Computed values

amorphous In-Ga-Zn oxide (In:Ga:Zn = 3:2:1), O atom (bonded to 1 In and 2 Ga; 3.02 Å from the defect) at an O vacancy (charge 0; the missing O was bonded to 1 In and 2 Ga; nearest metals In at 1.7 Å, Ga at 1.8 Å, Ga at 2.6 Å, Ga at 3.1 Å and In at 3.8 Å) by DFT (r2SCAN) (remark: such values missed their lab check; a learned potential made the glass) => quadrupole coupling C_Q of ¹⁷O 5.75 MHz, field-gradient asymmetry η 0.15
AlCl2I* → AlCl2* + I* on Al/Cu-terminated η2-CuAl(001) (axes b < c < a) by r²SCAN+rVV10//rev-vdW-DF2 (remark: the same calculation in rev-vdW-DF2 missed its lab check) => activation barrier from the adsorbed reactant 0.46 eV, energy of the transition state relative to the gas-phase reactant -1.96 eV
a free-standing (001) film of 6 cation layers cut from antipolar orthorhombic (Pbca) Hf0.5Zr0.5O2, indexed on a 10.0 × 5.2 × 5.1 Å cell, Hf and Zr in alternate planes, bare, doped with 1 Ge for Hf per 53 Å² cell, dopants in the outermost cation layer by PBEsol on r²SCAN+rVV10 geometries (remark: not checked against measurements) => solution energy (taking up rutile GeO2 and giving off monoclinic HfO2) -0.288 eV per Ge, change on doping in the vacuum-level step (face near the dopants minus far face) 0.21 eV
non-crystalline In-Zn oxide of metal composition In:Zn = 2:1, O atom (bonded to 3 In and 1 Zn; 3.57 Å from the defect) at interstitial H (charge -1; as a hydroxyl; nearest metals Zn at 2.4 Å, In at 2.5 Å, Zn at 2.6 Å, In at 2.8 Å and In at 3.1 Å) by LAK on r²SCAN geometries (remark: such values missed their lab check; a learned potential made the glass; metals trap two of the electrons, and in HSE06 such forms are almost never as stable as charge +1; includes a lasting rearrangement of the glass; the sign means little, as η is near 1) => quadrupole coupling C_Q of ¹⁷O -2.26 MHz
reaction Rh(C2H4)2(acac)* → Rh(C2H4)2* + acac* on Rh(111) precovered with 6.4 CH3 per nm², 1.57 nm² cell, acac: acetylacetonate by harmonic transition-state theory on rev-vdW-DF2 (remark: this method missed its lab check on clean surfaces' barriers; the barrier may be too high, as the path starts above the reactants' lowest state; the saddle is mainly another motion than the bond's breaking; may be too fast, as any rise to the separated fragments isn't counted) => log10 of the forward rate constant in s⁻¹ (200 °C) -7.0, log10 of the forward rate constant in s⁻¹ (300 °C) -4.0, log10 of the forward rate constant in s⁻¹ (400 °C) -1.9, log10 of the reaction probability per collision from the gas (300 °C, if the layer doesn't block it) -14.7
bare Ir(111), ordered monolayer of the phosphonic acid C6H6F9O3P (R-PO(OH)2 → RPO3H* + ½ H2, R = 1H,1H,2H,2H-perfluorohexyl), 2.24 molecules per nm², 1 per cell by BEEF-vdW on rev-vdW-DF2 geometries (remark: not checked against measurements) => work function of the uncoated surface 5.72 eV
amorphous mixed oxide of indium, gallium and zinc in the atomic proportions 1:2:1, O atom (bonded to 3 Ga; to 3 Ga and 1 Zn without the defect; 3.93 Å from the defect) at an O vacancy with one H 2.4 Å away (charge -1; as H on metal; the missing O was bonded to 3 Ga; the metals nearest to the vacant site are Ga at 1.4 Å, Zn at 2.0 Å, Ga at 2.3 Å, Zn at 3.0 Å and Ga at 3.2 Å) by HSE06 on r²SCAN geometries (remark: such values missed their lab check; a learned potential made the glass; metals trap two of the electrons, and in HSE06 such forms are almost never as stable as charge +1) => quadrupole coupling C_Q of ¹⁷O 4.08 MHz
reaction H2* → 2 H* on N(CH3)2-precovered (2.9 nm⁻²), Al/Ir-terminated IrAl(110), in-plane cell area 1.02 nm² by harmonic transition-state theory on optB88-vdW//rev-vdW-DF2 (remark: the same calculation in rev-vdW-DF2 missed its lab check on clean surfaces' barriers; the saddle is mainly another motion than the bond's breaking) => log10 of the forward rate constant in s⁻¹ (200 °C) 9.2, log10 of the forward rate constant in s⁻¹ (300 °C) 9.7, log10 of the forward rate constant in s⁻¹ (400 °C) 10.0, log10 of the backward rate constant in s⁻¹ (300 °C, per site at unit coverages) 0.8, log10 of the reaction probability per collision from the gas (300 °C, if the layer doesn't block it) -1.9
Al(C2H5)3* + RuCl4* → Al(C2H5)3Cl* + RuCl3* step on the (110) surface of RuAl with mixed Al/Ru termination by harmonic transition-state theory on r²SCAN+rVV10//rev-vdW-DF2 (remark: the same calculation in rev-vdW-DF2 missed its lab check on barriers; close to its periodic image, so may depend on the cell's size; the path's real top is probably higher; only an estimate, as no saddle converged; the slab's lower magnetic state isn't used; further bonds break past the saddle) => log10 of the forward rate constant in s⁻¹ (200 °C, per site at unit coverages) -7.9, log10 of the forward rate constant in s⁻¹ (300 °C, per site at unit coverages) -4.2, log10 of the forward rate constant in s⁻¹ (400 °C, per site at unit coverages) -1.7
non-crystalline In-Ga oxide of metal composition In:Ga = 1:5, O atom (bonded to 1 In and 2 Ga; 2.82 Å from the defect) at an O vacancy with one H 4.1 Å away (charge +1; as H on metal; the missing O was bonded to 3 Ga; the metals nearest to the vacant site are Ga at 2.2 Å, Ga at 2.6 Å, Ga at 2.9 Å, Ga at 3.1 Å and Ga at 3.1 Å) by DFT (r2SCAN) (remark: such values missed their lab check; a learned potential made the glass) => quadrupole coupling C_Q of ¹⁷O 5.36 MHz, field-gradient asymmetry η 0.68
WOI3* → WI3* + O* on W(110) by rev-vdW-DF2 (remark: this method puts whole depositions too far uphill; a bond is so stretched that an adsorbate may be little more than its pieces) => reaction energy (each species adsorbed separately) -0.73 eV
neutral Si–N bond hydrolysis in Si(OH)3–N(CH3)SiH3 (SiCN cluster model) in water, associative reaction in pure water with 3 more waters included explicitly by ωB97M-V/SMD//B3LYP-D4 (remark: this method missed its lab check) => electronic energy of the reactant complex relative to the separated reactants -42.4 kJ/mol, electronic energy of the first transition state relative to the separated reactants (Si-O forms) 20.7 kJ/mol, electronic energy of the intermediate relative to the separated reactants (adduct) 9.9 kJ/mol, electronic energy of the second transition state relative to the separated reactants (Si-N breaks and 3 H transfers) 29.8 kJ/mol, electronic energy of the product complex relative to the separated reactants -74.4 kJ/mol